Simulation summary

compound, space group, case, functional, remark, result, measured
HfGe2Si3N8, C2, biaxially strained by -1% in the (001) plane, rSCAN, doubtful, reciprocal of the direction-averaged inverse hole effective mass 1.515 mₑ, -
BaPbSn2O6, P4/mmm, -, DFT-PBEsol, doubtful, reciprocal of the direction-averaged inverse hole effective mass 1.410 mₑ, -
Janus SnSSe, -, biaxially strained by -0.75% in the (0001) plane, MS2, doubtful, reciprocal of the direction-averaged inverse hole effective mass 0.631 mₑ, -
rutile tin(IV) oxide, -, +3.38% [100]/[001] shear strain, DFT-PBEsol, -, reciprocal of the direction-averaged inverse hole effective mass 1.386 mₑ; strain energy 3.885 meV/atom; shear component of the stress tensor 3.002 GPa, -
SnGeO4, P2/c, "+2% (001) biaxial strain, out-of-plane dimension fixed", WC, doubtful, reciprocal of the direction-averaged inverse hole effective mass 3.640 mₑ, -
Cs2Pb2Cl3I3, Pmm2, at p = 0.5 GPa, DFT-PBE, -, reciprocal of the direction-averaged inverse hole effective mass 0.249 mₑ, -
MgZnSn2O6, Pmc21, -, DFT-PBE, doubtful, reciprocal of the direction-averaged inverse hole effective mass 2.901 mₑ, -
InGaAsP, Cm, biaxially strained by -2% in the (010) plane, DFT-PBEsol, doubtful: the gap is so narrow that the bands may be inverted, reciprocal of the direction-averaged inverse hole effective mass 0.089 mₑ, -
PbSnSSe, Amm2, under uniaxial strain of +1.6% in the [100] direction, rev-vdW-DF2, -, reciprocal of the direction-averaged inverse hole effective mass 0.146 mₑ; strain energy 1.059 meV/atom; uniaxial stress σ (positive in tension) 0.836 GPa, -
YAlO3, Cc, -, BLYP, doubtful, reciprocal of the direction-averaged inverse hole effective mass 2.748 mₑ, -
t-elemental selenium, -, under uniaxial strain of -2.25% in the [11-20] direction, r²SCAN+rVV10, doubtful: it relaxed to a cell whose proportions differ from the given one's by over 8%, reciprocal of the direction-averaged inverse hole effective mass 0.363 mₑ; strain energy 0.627 meV/atom; uniaxial stress σ (positive in tension) -0.300 GPa, "unstrained Se (trigonal, P3121): hole mass = 1.4 m_e (density-of-states)"
PbHg4S5, Imm2, "+2% (100) biaxial strain, out-of-plane dimension fixed", DFT-PBE, -, reciprocal of the direction-averaged inverse hole effective mass 1.597 mₑ; strain energy 6.856 meV/atom; mean biaxial stress (tension positive) 1.828 GPa, -
Cs2AgGaCl6, P-3m1, under uniaxial strain of +1.6% in the [0001] direction, PBE+D3(BJ), doubtful, reciprocal of the direction-averaged inverse hole effective mass 4.197 mₑ, -
Ba2NF, P-3m1, biaxially strained by +3% in the (0001) plane, GLLB-SC, doubtful, reciprocal of the direction-averaged inverse hole effective mass 3.225 mₑ, -
MgIr2O4, Fd-3m, "+3% (001) biaxial strain, out-of-plane dimension fixed", mBJ, doubtful, reciprocal of the direction-averaged inverse hole effective mass 6.438 mₑ, -
MgIn2GeO6, P-6m2, -, DFT-r2SCAN, doubtful, reciprocal of the direction-averaged inverse hole effective mass 7.844 mₑ, -
InGaAl3P5, Imm2, -, PBE+D4, -, reciprocal of the direction-averaged inverse hole effective mass 0.319 mₑ, -
Cd3ZnS3Se, Pm, -, DFT-r2SCAN, -, reciprocal of the direction-averaged inverse hole effective mass 0.406 mₑ, -
orthorhombic SrSnO3, Pnma, +2% uniaxial strain along [010], revPBE+D3(BJ), -, reciprocal of the direction-averaged inverse hole effective mass 2.286 mₑ, -
MgZr2O5, Cmcm, biaxially strained by -1.5% in the (001) plane, DFT-PBEsol, doubtful, reciprocal of the direction-averaged inverse hole effective mass 1.512 mₑ, -
Cs2NaFeF6, Fm-3m, -, DFT (LDA), doubtful, reciprocal of the direction-averaged inverse hole effective mass 7.824 mₑ, -
strontium aluminum tantalate, P4/mmm, biaxially strained by -0.75% in the (110) plane, DFT-r2SCAN, doubtful, reciprocal of the direction-averaged inverse hole effective mass 1.380 mₑ, -
LaBiAl2O6, P42/mcm, biaxially strained by -3% in the (001) plane, DFT-r2SCAN, -, reciprocal of the direction-averaged inverse hole effective mass 0.561 mₑ; strain energy 23.82 meV/atom; mean biaxial stress (tension positive) -12.12 GPa, -
La2SSe2, P-6m2, -, DFT-PBEsol, -, reciprocal of the direction-averaged inverse hole effective mass 0.416 mₑ, -
Cs2PbSnI6, P4/m, biaxially strained by -3.6% in the (001) plane, DFT-PBE, -, reciprocal of the direction-averaged inverse hole effective mass 0.107 mₑ, -
WGeO4, Pnna, -, DFT-r2SCAN, doubtful, reciprocal of the direction-averaged inverse hole effective mass 3.513 mₑ, -
thallium pyrovanadate, P-3m1, -, PW91, -, reciprocal of the direction-averaged inverse hole effective mass 0.709 mₑ, -
CaPbCl4, P4/nmm, -, GLLB-SC, -, reciprocal of the direction-averaged inverse hole effective mass 1.937 mₑ, -
CdZn4Se5, I-4m2, -2.4% biaxial strain in the (001) plane, DFT-PBE, -, reciprocal of the direction-averaged inverse hole effective mass 0.201 mₑ; strain energy 6.491 meV/atom; mean biaxial stress (tension positive) -1.695 GPa, -
Ba2O3, I41md, -, DFT-PBE, doubtful, reciprocal of the direction-averaged inverse hole effective mass 1.691 mₑ, -
Pb8STe7, Pmmm, -, DFT-PBEsol, doubtful, reciprocal of the direction-averaged inverse hole effective mass 0.093 mₑ, -
HfZr3O8, Amm2, under uniaxial strain of +1% in the [100] direction, DFT-PBE, doubtful, reciprocal of the direction-averaged inverse hole effective mass 1.204 mₑ, -